Calculated properties

ferroelectric orthorhombic HfO2, Sr_Hf-Sr_Hf complex, charge 0, spin 1, about C1 symmetry, nucleus: O with 3 Hf at 2.12 to 2.22 Å and 1 O at 2.23 Å, 5.15 Å from the atom with the most spin by r2SCAN on HSE06 geometries (remark: the electron may be partly the host's own; in a test radical the isotropic part was over 25% off the all-electron value) → a_iso(¹⁷O) -39.1 MHz, A_dip(¹⁷O) (A∥ = A_iso + 2A_dip) -35.4 MHz
θ-Al2O3 [C2/m], F on O's site next to Hf on Al's site, charge -1, spin 1/2, on the O site with 3 Al at a mean 1.83 Å and the Al site with 6 O at a mean 1.93 Å, about C1 symmetry, nucleus: O with 3 Al at 1.76 to 1.81 Å, 3.26 Å from the atom with the most spin by PBEsol on HSE06 geometries → a_iso(¹⁷O) -43.7 MHz, A_dip(¹⁷O) (A∥ = A_iso + 2A_dip) -6.82 MHz, ¹⁷O quadrupole coupling constant 3.23 MHz, Voronoi spin population of the atom 0.049 electrons
monoclinic ZrO2, Va_O-Nb_Zr complex, charge +2, spin 1/2, on the O site with 3 Zr at a mean 2.09 Å, about C1 symmetry, nucleus: O with 2 Zr at 2.04 to 2.15 Å and 1 Nb at 2.10 Å, 2.1 Å from the atom with the most spin by DD-PBE0 on HSE06 geometries → a_iso(¹⁷O) 3.19 MHz, A_dip(¹⁷O) (A∥ = A_iso + 2A_dip) -3.84 MHz, ¹⁷O quadrupole coupling constant 2.20 MHz, Voronoi spin population of the atom 0.040 electrons